With r2SCAN+rVV10, we obtain for layered hexagonal (held flat) ZnO with Cd on 25% of the cation sites (clamped to the wurtzite phase's (0001) plane at +2% biaxial strain, one quasi-random Zn36Cd12O48 cell) (remark: not checked against measurements) a unit-cell edge length a of 3.386 Å and a lattice parameter c of 4.785 Å.
With r2SCAN with half a core hole, we obtain for an O atom (neighbours Ga at 1.88 Å (which has 5 O), In at 2.06 Å (6 O), In at 2.17 Å (6 O); 3.12 Å from the defect) at an O vacancy (charge 0; the missing O was bonded to 3 Ga; nearest metals Ga at 1.5 Å, Ga at 1.5 Å, Ga at 2.4 Å, Ga at 3.0 Å and Ga at 3.0 Å) in amorphous indium-gallium oxide (1:2 In:Ga) (1 eV broadening, energies calibrated against the measured ZnO peak) (remark: such values missed their lab check; a learned potential made the glass) an energy of the 5th of 5 peaks in the oxygen K-edge X-ray absorption spectrum of 546.6 eV.
Calculations on the O atom (of those within 4 Å) whose 1s level changes most at an O vacancy holding one H (charge -1; with two electrons trapped on metals) in amorphous Ga-Zn oxide (Ga:Zn = 2:1) with HSE06 ΔSCF on r2SCAN geometries (remark: not checked against measurements; a learned potential made the glass; without the cell's charged background, about 0.2 eV higher per unit of positive charge; some sites may ionize in a larger cell; some sites include a lasting rearrangement of the glass) yield a site-averaged O 1s CLS (26 sites, site BE minus mean O BE in the defect-free film) of -0.47 eV, a shift in O 1s core-electron binding energy (ΔCEBE) from the O average of the film without defects, minimum of 26 sites of -1.31 eV, an O 1s binding energy minus its mean over O atoms in the defect-free film, highest of 26 sites of 0.64 eV, a chemical shift of the O 1s binding energy with respect to its average in the defect-free film, averaged over the 11 O atoms bound to 2 Ga and 1 Zn of -0.55 eV, a chemical shift of the O 1s binding energy with respect to its average in the defect-free film, averaged over the 3 O atoms bound to 2 Ga and 2 Zn of -0.35 eV and an O 1s XPS binding-energy shift from the element's average in the defect-free film (mean over the 7 sites 3-fold coordinated by Ga) of -0.06 eV.
Calculations on the reaction H2O2* → 2 OH* on Rh(111) precovered with 2.5 Me-amd per nm² (1.57 nm² cell, Me-amd: N,N'-dimethylacetamidinate) with RPBE//rev-vdW-DF2 yield an intrinsic activation energy of the surface step, from the adsorbed reactant of 0.24 eV and a reverse barrier referenced to the products adsorbed separately of 2.56 eV.
Calculations on a P antisite on the Ga site (P_Ga) in 3C-gallium phosphide (μ_tot(q = +1) = 1 μB, μ_tot(q = 0) = 0 μB) with HSE06 (remark: such values missed their lab check) yield a lattice relaxation energy in charge state 0, starting from the relaxed structure of charge state +1 of 0.37 eV.
Calculations on 2H-WS2 (P63/mmc) with Cl on 1.56% of the S sites (5.7×10²⁰ cm⁻³) (bulk layered crystal, periodic array of neutral dopants, at the undoped r2SCAN+rVV10 lattice, site symmetry m, no spin-orbit coupling) with LAK on r2SCAN+rVV10 geometries (remark: not checked against measurements; another form is close in energy, and other methods may prefer it) yield an EV(doped) − EV(undoped) with the host cores aligned of -0.014 eV, a retained spectral weight at the valence band maximum (VBM) of 99 %, a Cl character of the VBM of 0.2 %, a VB edge exchange splitting (minority spin minus majority spin) of 0.020 eV, an energy shift of the bottom of the conduction band on doping, with the cores of the host atoms lined up of -0.032 eV and a retained spectral weight at the conduction band minimum (CBM) of 87 %.
With r2SCAN on HSE06 geometries, we obtain for the Fe-Be pair (Fe_Ga–Be_i) in wurtzite gallium nitride [P63mc] (charge +2, spin 5/2, about Cs symmetry, nucleus: Ga with 4 N at 1.93 to 1.95 Å, 3.21 Å from the atom with the most spin, mean of 2 alike) a CQ(⁶⁹Ga) of -6.51 MHz and a ∫(ρ↑ − ρ↓) dV over the atom's Voronoi cell of 0.012 electrons.
Calculations on gaseous Si(NMe2)2(NEtMe) (name: bis(dimethylamido)(ethylmethylamido)silicon) with G0W0@ωB97X-D3(BJ)//ωB97X-D3(BJ) (remark: not checked against measurements) yield an ionization energy of occupied level 19, counted from the highest, degenerate levels grouped of 17.1 eV, an ionization energy of occupied level 20, counted from the highest, degenerate levels grouped of 19.5 eV, an ionization energy of occupied level 21, counted from the highest, degenerate levels grouped of 20.1 eV, an ionization energy of occupied level 22, counted from the highest, degenerate levels grouped of 20.6 eV, an ionization energy of occupied level 23, counted from the highest, degenerate levels grouped of 20.7 eV and an ionization energy of occupied level 24, counted from the highest, degenerate levels grouped of 21.7 eV.
Calculations on an M-phase (P21/c) Hf0.5Zr0.5O2 (001) film with 2 layers of metal ions and vacuum on both sides (layered Hf/Zr ordering, 2 adsorbed H2O per face, 27 Å² surface cell) with r2SCAN+rVV10 (remark: this method missed its lab check) yield a surface formation energy (mean of both faces, relative to the crystal and free H2O at 0 K) of -0.1 J m⁻².
Calculations on decohesion between adjacent (110) planes in cadmium sulfide [F-43m] (both surfaces Cd–S terminated, initial interplanar distance 2.08 Å at the cleavage plane) with r2SCAN yield a traction at a rigid opening displacement of 1.05 Å of 7.49 GPa, a traction at a rigid opening displacement of 1.4 Å of 5.14 GPa, a traction at a rigid opening displacement of 1.9 Å of 2.70 GPa, a traction at a rigid opening displacement of 2.6 Å of 1.02 GPa and a traction at a rigid opening displacement of 3.6 Å of 0.25 GPa.
Calculations on gaseous PdCpH⁺ (rearranged, cation of: (cyclopentadienyl)hydridopalladium) with ωB97M-V//ωB97X-D3(BJ) yield a spin multiplicity of the ground state of 2.
Calculations on t-phase (P42/nmc) ZrO2 with an uncompensated O-vacancy concentration of 1.56% of O sites (Zr32O63 cell, energetically most favorable orientation of this phase when held to the polar phase's (001) plane at -2% equibiaxial strain) with HSE06 on r2SCAN+rVV10 geometries (remark: not checked against measurements) yield an E_HOMO − E_HOMO(polar Pca2_1 film), anion-aligned of 0.29 eV and a conduction band edge relative to that of the polar Pca21 film, with levels aligned at the anions of 0.13 eV.